Simulation summary

crystal & symmetry & system & functional & remark & result \\
\hline
surface reaction Al(C₂H₅)* + H* = Al* + C₂H₆* on the Al/Rh-terminated (110) facet of RhAl & - & - & rev-vdW-DF2 & - & Al-C separation at the saddle point for the dissociating bond 2.16 angstrom; forming C-H bond distance at the TS 1.48 angstrom; magnitude of the imaginary frequency at the transition state in the rigid-slab approximation 1238 cm⁻¹; net Bader charge of the adsorbate at the transition state 1.01 e; change in forward activation energy on including zero-point energy -0.02 eV \\
S substituting for Co at the coincidence interface of Si-terminated CoSi2(111) with two sheets of graphene & - & a single solute atom per 1.10 nm², 3:7 in-plane cell ratio, misoriented by 10.9°, graphene strained 0.1%/0.1% & r²SCAN+rVV10 & not checked against measurements; an idealized interface, with no sites tried inside the graphene & E_seg^FS, substitutional solute from bulk CoSi₂ to the CoSi₂ fracture surface (negative = bound) -2.24 eV \\
GeI⁺ formation from gas-phase GeHI (e⁻ + GeHI → GeI⁺ + H + 2e⁻) & - & - & PBE0-D3(BJ)//ωB97X-D3(BJ) & not checked against measurements & 0 K thermochemical threshold energy 9.89 eV \\
gaseous ZrOBr & - & name: bromooxozirconium & ωB97X-D3(BJ) & - & harm. freq. (mode 1/3, ascending) 150 cm⁻¹; harm. freq. (mode 2/3, ascending) 294 cm⁻¹; harm. freq. (mode 3/3, ascending) 1001 cm⁻¹ \\
elementary step CH₃NCH₂* + O* → CH₃NCH* + OH* on Cu(111) & - & - & r²SCAN+rVV10//rev-vdW-DF2 & not checked against measurements & ΔEr (each adsorbed species calculated separately) -0.34 eV \\
SiH3SiH2 adsorbed on Si-terminated CoSi2(111) precovered with 6.3 CH2CHCH2 per nm² & - & 1.12 nm² cell & optB88-vdW//rev-vdW-DF2 & the same calculation in rev-vdW-DF2 missed its lab check on clean surfaces; the surface itself rearranges; the layer rearranges into a higher form than its reference, and a lower one may exist; a bond is so stretched that an adsorbate may be little more than its pieces; the search may have missed a lower arrangement of the layer & coverage-induced change in adsorption energy from the clean surface (positive if weaker) 1.66 eV \\
InGaZnO₄ with an amorphous structure & - & In atom (with a share of the trapped electrons; neighbours O at 2.18, 2.32 and 2.46 Å; nearest metal Zn at 3.08 Å; 2.35 Å from the defect) at an O vacancy holding two H (charge 0; as one H on metal and a hydroxyl; the missing O was bonded to 3 In; nearest metals In at 2.0 Å, In at 2.1 Å, In at 2.3 Å, Zn at 3.0 Å and Zn at 3.2 Å) & HSE06 on r²SCAN geometries & such values missed their lab check, which had only other elements; a learned potential made the glass; it may ionize in a larger cell; includes a lasting rearrangement of the glass & C_Q(¹¹⁵In) -312 MHz; EFG asymmetry parameter η 0.45 \\
Ta monomer at a close-packed step on W(110) & - & - & transition-state theory on PBEsol with r²SCAN+rVV10's prefactor & the same calculation in r2SCAN+rVV10 missed its lab check on barriers & hopping rate per path along the step edge, at its foot, at 25 °C 0.12 s⁻¹; hopping rate per path along the step edge, at its foot, at 100 °C 56 s⁻¹; hopping rate per path along the step edge, at its foot, at 250 °C 59000 s⁻¹; hopping rate per path along the step edge, at its foot, at 400 °C 2.8e+06 s⁻¹ \\
hexagonal lanthana & P3̄m1 & La monovacancy (V_La), total magnetic moment 0 μB for q = -1 and 1 μB for q = -2, metastable configuration at q = -2 & HSE & one charge is never the lowest (negative U) & generalized coordinate change ΔQ, charge states -1/-2 4.84 amu^½ Å; largest atomic displacement between the -1 and -2 charge states 0.78 angstrom \\
cubic BeTe (beryllium telluride) & F4̄3m & glide on (110) with slip vector 1/2[11̄0] & LDA on r²SCAN geometries & not checked against measurements & unstable stacking fault energy γ_usf with relaxation only normal to the slip plane 1454 mJ/m² \\
Al-site Si at the [11̄0] symmetric tilt Σ3 (112) grain boundary in CsCl-type RuAl & - & one impurity atom per 0.87 nm² & r²SCAN & not checked against measurements; the host has moments that may be an artifact & Δ(2γ_int) per solute atom in the Rice-Wang model, solute at its most stable site on either fracture surface (negative = embrittling) -0.19 eV; ΔW_sep per unit area with the solute on its preferred fracture surface, at the most stable site -0.03 J/m^2; surface segregation energy from a substitutional site in bulk RuAl, solute at its most stable site on either fracture surface (negative if bound) -0.10 eV \\
α-In₂Se₃/α-In₂Se₃ bilayer (top layer fourfold side down, bottom layer fourfold side up, stacking AcBbA BcCaB) & - & 8 GPa out-of-plane compression, bottom-to-top site notation, anions capitalized & r²SCAN+rVV10 & not checked against measurements; a layer's own planes slip at some shifts, so it may keep its form only by symmetry; the stacking is a saddle in r2SCAN+rVV10 once the layers' own planes may shear & VBM with respect to the top-side vacuum level (at 0.35 of the way from Γ to M) -6.846 eV; fraction of the VBM state localized on layer 1 from the bottom 49 %; fraction of the VBM state localized on layer 2 from the bottom 51 %; EC(Γ) − E_vac,top -5.853 eV; fraction of the CBM state localized on layer 1 from the bottom 42 %; fraction of the CBM state localized on layer 2 from the bottom 57 % \\